MgNiSi3 (space group C2/m), Fe substituting for Ni, 1 in 10 | MACE-MPA-0 (machine-learned potential) | substitution energy: 0.41 eV
Mg4Pt2PdAu (space group R-3m), Cu substituting for Pt, 1 in 8 | DFT (PBEsol) | substitution energy: 1.49 eV
Sr2Au4AgZn3 (space group C222), Co-for-Zn substitution (Co_Zn) (5-fold site), 1 in 9 | SevenNet-l3i5 (machine-learned potential) | substitution energy: 1.27 eV
In3Ga2AlSb6 (space group P-4m2), Cd-for-Ga substitution (Cd_Ga), 1 in 4 | MACE-MPA-0+D3(BJ) (machine-learned potential) | substitution energy: 0.41 eV
In2GaAlN4 (space group P-42m), Sn substituting for Ga, 1 in 4 | DFT-LDA (remark: doubtful: it includes the strain energy of another functional's geometry) | substitution energy: 1.82 eV
Ga7Te10 (space group R32), Fe substituting for Te (site 1 of 5), 1 in 20 | PET-OMat-S (machine-learned potential) | substitution energy: 3.10 eV
Ba2GeSe4 (space group P2_1/m), S-for-Se substitution (S_Se) (site 2 of 3), 1 in 16 | hybrid DFT (HSE06) (remark: doubtful: it includes the strain energy of another functional's geometry) | substitution energy: -0.02 eV
wurtzite InN, Na-for-In substitution (Na_In), 1 in 24 | hybrid DFT (HSE06) (remark: doubtful: it includes the strain energy of another functional's geometry) | substitution energy: 4.05 eV
LaIrPdAs2 (space group P4/nmm), Pb substituting for As (5-fold site), 1 in 16 | optB88-vdW (remark: doubtful: it includes the strain energy of another functional's geometry) | substitution energy: 1.34 eV
In3Sn (space group P4/mmm), Ga-for-Sn substitution (Ga_Sn), 1 in 8 | DFT (PBEsol) (remark: doubtful) | substitution energy: 0.02 eV
ZnIn6GeN8 (space group Pm), Al-for-In substitution (Al_In) (site 6 of 6), 1 in 12 | PET-OMat-S (machine-learned potential) | substitution energy: -2.71 eV
BaLaO (space group P4/nmm), Se-for-O substitution (Se_O), 1 in 8 | DFT (PBEsol) (remark: doubtful: a reported test of magnetic order or of stability may not show what is said of it) | substitution energy: 2.07 eV
Mg2SeTe (space group Cm), In-for-Mg substitution (In_Mg) (site 4 of 4), 1 in 16 | DFT (r2SCAN) | substitution energy: 2.37 eV
In4AlP3As2 (space group Cm), Si-for-As substitution (Si_As), 1 in 6 | r2SCAN+SOC (remark: doubtful) | substitution energy: 2.01 eV
MnPd5As (space group P4/mmm), Si substituting for As, 1 in 4 | r2SCAN+rVV10 | substitution energy: -0.64 eV
TiRuGe (space group Pnma), Si substituting for Ge, 1 in 8 | DFT (PBEsol) | substitution energy: -0.72 eV